When polar orthorhombic (Pca21) ZrO2 with N on 3.12% of the anion sites and compensating vacancies on 1.56% of the O sites (clamped to the polar phase's (001) plane at -2% biaxial strain, in its own lowest orientation, Zr32O61N2 cell) is calculated with PBEsol (remark: not checked against measurements), the computed bandgap energy (counting any defect levels) is 3.3 eV.
When a nitrogen-on-boron antisite paired with a boron vacancy (NB–VB) in hexagonal boron nitride (at the measured lattice, charge 0, spin 1/2, about Cs symmetry, nucleus: N with 2 B at 1.39 Å, with the most spin) is calculated with HSE06, the ¹⁴N A-tensor eigenvalue of smallest magnitude is 80.2 MHz, the ¹⁴N principal hyperfine coupling constant (middle by magnitude) is 83.7 MHz, the ¹⁴N hyperfine A-tensor eigenvalue with the largest absolute value is 157 MHz and the core-polarization correction to the ¹⁴N Fermi-contact hyperfine coupling is -24.4 MHz.
When gaseous Sc(NH2) (name: amidoscandium) is calculated with binary-encounter-Bethe (BEB) theory on G0W0 levels//ωB97X-D3(BJ) (remark: not checked against measurements), the electron-impact total ionization cross section (TICS) at 8 eV is 1.04 Å², the electron-impact total ionization cross section (TICS) at 10 eV is 2.03 Å², the electron-impact total ionization cross section (TICS) at 12 eV is 3.01 Å², the electron-impact total ionization cross section (TICS) at 15 eV is 4.26 Å², the electron-impact total ionization cross section (TICS) at 20 eV is 5.86 Å² and the electron-impact total ionization cross section (TICS) at 30 eV is 7.53 Å².
We ran r2SCAN on In interstitial in a-La₂O₃ (charge +3, Fermi level at mid-gap, mean over cells' lowest sites) (remark: not checked against measurements; a learned potential made the glass; the glass settled further in some cells) and found that its solution energy with bulk indium as the reference state is 0.05 eV and its solution energy relative to an isolated In atom is -2.35 eV.
When a Ga vacancy with added H near the interface of Al2O3 on GaN(0001) (0.8 Å into the GaN from interface 1, the Ga face, (0001), of GaN against Al2O3) is calculated with HSE06 (remark: one site in one model; a metastable level; includes a wider rearrangement of the stack; a broken-symmetry spin state; this method missed its lab check), the thermodynamic charge transition level ε(+1/0) referenced to the GaN valence band maximum is 0.59 eV.
We ran one-shot HSE06 on r2SCAN+rVV10 orbitals and geometries on a free-standing (001) film of 6 cation layers cut from antipolar orthorhombic (Pbca) HfO2 (indexed on a 10.0 × 5.2 × 5.0 Å cell, bare, doped with 1 Ti for Hf per 52 Å² cell, dopants in the second cation layer) (remark: not checked against measurements) and found that its dopant solution energy (rutile TiO₂ consumed, monoclinic HfO₂ formed) is 0.371 eV per Ti.
When substitutional yttrium on the aluminum site paired with substitutional zinc on the aluminum site (YAl–ZnAl) in sapphire (alumina) (charge +1, spin 1, about C1 symmetry, nucleus: Zn with 4 O at 1.87 to 2.05 Å, part of the defect, 2.51 Å from the atom with the most spin) is calculated with r2SCAN on HSE06 geometries, the quadrupole coupling constant of ⁶⁷Zn is 33.6 MHz and the local spin population from Voronoi analysis is 0.041 electrons.
When substitutional nitrogen on the oxygen site paired with substitutional tin on the hafnium site (NO–SnHf) in m-hafnium oxide (charge 0, spin 1/2, on the O site with 3 Hf at a mean 2.08 Å, about C1 symmetry, nucleus: O with 4 Hf at 2.13 to 2.25 Å, 2.98 Å from the atom with the most spin) is calculated with HSE06 (remark: this charge is never the stable one), the ¹⁷O hyperfine coupling (Axx + Ayy + Azz)/3 is -4.65 MHz, the electron–nuclear dipolar coupling constant T for ¹⁷O (A∥ = A_iso + 2T) is -2.25 MHz, the CQ(¹⁷O) is -0.69 MHz, the electric field gradient asymmetry parameter is 0.30, the local spin population from Voronoi analysis is 0.013 electrons and the s-orbital spin population in the atom's PAW sphere is 0.001 electrons.